compound  symmetry  case  method  remark  result
AlN (aluminum nitride)  P63mc, No. 186  ordered alloy with Sn substituting for 1 of 8 Al atoms, wurtzite structure, neutral Al7SnN8 cell of symmetry P3m1, in tension along [0001], other stresses relaxed  HSE06 on r2SCAN geometries  not checked against measurements; earlier instabilities weren't tested  ideal tensile strength estimated at the r2SCAN peak strain 29.9 GPa
TaN (tantalum nitride)  P-6m2, No. 187  WC-type structure, in tension along [2-1-10], other stresses relaxed  r2SCAN meta-GGA  this method missed its lab check  ideal tensile strength (first maximum of the true stress) 67.3 GPa; σ_ideal/E 0.113
Rh (rhodium)  Fm-3m, No. 225  under a constant hydrostatic pressure of 8 GPa, in tension along [100], other stresses relaxed, stress and strain counted from the hydrostatic state  DFT (PBEsol)  not checked against measurements; in r2SCAN an instability sets in before the peak  ideal tensile strength (first maximum of the true stress) 46.7 GPa; engineering tensile strain at peak stress 32.5 %
Si (silicon)  Fd-3m, No. 227  in tension along [111], other stresses relaxed  r2SCAN meta-GGA  this method missed its lab check  ideal tensile strength (first maximum of the true stress) 21.4 GPa; σ_ideal/E 0.111
(101)[010] symmetric tilt grain boundary in C11b WSi2  -  pulled along its normal at 0 K with the lateral lattice held, 24-site bicrystal 3.2 Å across at its narrowest with boundaries 12 Å apart, 450 eV cutoff  r2SCAN meta-GGA  not checked against measurements; usually a few % past an instability  σ_ideal (peak normal tensile stress) 41.2 GPa
GaAs (gallium arsenide)  F-43m, No. 216  ordered alloy with C substituting for 1 of 8 As atoms, neutral Ga8As7C cell of symmetry F-43m, in tension along [111], other stresses relaxed  HSE06 on r2SCAN geometries  not checked against measurements; a rough estimate, from a coarse k-mesh; earlier instabilities weren't tested  ideal tensile strength estimated at the r2SCAN peak strain 11.8 GPa
GaN (gallium nitride)  P63mc, No. 186  wurtzite structure, under a constant hydrostatic pressure of 8 GPa, in tension along [0001], other stresses relaxed, stress and strain counted from the hydrostatic state  HSE06 on r2SCAN geometries  not checked against measurements  ideal tensile strength estimated at the r2SCAN peak strain 45.0 GPa
NiAl (nickel monoaluminide)  Pm-3m, No. 221  in tension along [211], other stresses relaxed  RPBE  the same calculation in r2SCAN missed its lab check  ideal tensile strength (first maximum of the true stress) 14.1 GPa
SiC (silicon carbide)  P63mc, No. 186  4H polytype, in tension along [2-1-13], other stresses relaxed  r2SCAN meta-GGA  this method missed its lab check  ideal tensile strength (first maximum of the true stress) 50.1 GPa; σ_ideal/E 0.096
O segregated interstitially to the Σ9 (114)[1-10] STGB in bcc W  -  one O atom per 0.21 nm² of boundary, pulled along its normal at 0 K with the lateral lattice held, 34-site bicrystal 4.5 Å across at its narrowest with boundaries 13 Å apart  r2SCAN meta-GGA  not checked against measurements; a rearranged structure's, as its atoms slid first; usually a few % past an instability  σ_ideal (peak normal tensile stress) 27.7 GPa
C (carbon)  P63/mmc, No. 194  graphitic structure, in tension along [2-1-10], other stresses relaxed  optB88-vdW  the same calculation in r2SCAN+rVV10 missed its lab check  ideal tensile strength (first maximum of the true stress) 113.2 GPa
BAs (boron arsenide)  F-43m, No. 216  in tension along [100], other stresses relaxed  DFT (PBEsol)  the same calculation in r2SCAN missed its lab check  ideal tensile strength (first maximum of the true stress) 50.8 GPa
Ru (ruthenium)  P63/mmc, No. 194  under a constant hydrostatic pressure of 4 GPa, in tension along [0001], other stresses relaxed, stress and strain counted from the hydrostatic state  r2SCAN meta-GGA  not checked against measurements; in r2SCAN an instability sets in before the peak  ideal tensile strength (first maximum of the true stress) 56.1 GPa; engineering tensile strain at peak stress 17.5 %
Al (aluminum)  Fm-3m, No. 225  under a constant hydrostatic pressure of 8 GPa, in tension along [111], other stresses relaxed, stress and strain counted from the hydrostatic state  r2SCAN meta-GGA  not checked against measurements; in r2SCAN an instability sets in before the peak  ideal tensile strength (first maximum of the true stress) 20.0 GPa; engineering tensile strain at peak stress 27.5 %
Σ11 (113)[1-10] symmetric tilt grain boundary in fcc Ir  -  pulled along its normal at 0 K with the lateral lattice held, 22-site bicrystal 2.7 Å across at its narrowest with boundaries 13 Å apart, 450 eV cutoff  DFT (PBEsol)  not checked against measurements; usually a few % past an instability  σ_ideal (peak normal tensile stress) 40.0 GPa
Si3N4 (silicon nitride)  P63/m, No. 176  β-Si3N4-type structure, in tension along [10-11], other stresses relaxed  HSE06 on r2SCAN geometries  the same calculation in r2SCAN missed its lab check  ideal tensile strength estimated at the r2SCAN peak strain 66.3 GPa